Within r2SCAN, Cs₂CeO₃ (Cmc2₁) is found to have a shear modulus of 14 GPa and a Young's modulus of 37 GPa.
Within r2SCAN+U, a (101) slab of BeRh₂O₄ (Pnma) is found to have a surface energy of 2.05 J/m².
CrGeO4 (Cmmm) was studied in r2SCAN, where its volume equals 9.4 Å³ per atom.
A (0001) slab of FeSn₂ (iron distannide) (P6₂22) was studied in r2SCAN, where its work function equals 4.39 eV.
Within HSE06 with spin-orbit coupling where it matters, over all directions, GdHI₂ (P6₃/mmc) (remark: without spin-orbit coupling) is found to have a mean electron mass of 0.93 electron masses.
The (112) surface of Mo5SiB2 (I4/mcm) was studied in r2SCAN, where its surface energy equals 2.90 J/m².
Fe₃Co₄Ga (P4/mmm) was studied in r2SCAN, where its energy of formation equals -0.24 eV per atom.
KV₂I₆ (P3̄1m) was studied in r2SCAN, where its density equals 4.20 g/cm³, its energy above competing phases equals 20 meV/atom, its cohesive energy equals 2.94 eV/atom and its states at Fermi level equals 0.56 per eV per atom.
The (110) surface of NiV2O6 (P21/c) was studied in r2SCAN+U, where its surface energy equals 0.64 J/m².
Hf3TiN2 (C2/m) was studied in r2SCAN, where its shear modulus equals 106 GPa and its Young's modulus equals 266 GPa.
Within fully quasi-harmonic phonons in HSE06 (with r2SCAN's k-mesh correction), NaHf₄N₅ (Immm) is found to have a mean linear thermal expansion at 300 K in the full quasi-harmonic approximation by HSE06 of 7.5 10⁻⁶/K.
Within r2SCAN, a (110) slab of TiV₂N (P4/nmm) is found to have a work function of 4.11 eV.
CaFe2O4-type strontium yttrium oxide was studied in r2SCAN, where its density equals 5.35 g/cm³, its energy above competing phases equals -11 meV/atom and its cohesive energy equals 6.68 eV/atom. When SrY2O4 (Pnma) is measured, the density is 5.28 g/cm³ (polycrystal, 298 K, 98.8% dense, geometric measurement).
Within strained cells' stresses (r2SCAN), InGa₇N₈ (Cm) is found to have a longitudinal modulus, as AMSET was given it of 322 GPa.
Within r2SCAN, Sc₂BiO (P4/nmm) is found to have a resistivity at 300 K of 42.0 μΩ cm.
Ta₅W (C2/m) was studied in r2SCAN+rVV10, where its energy of formation equals -0.04 eV per atom.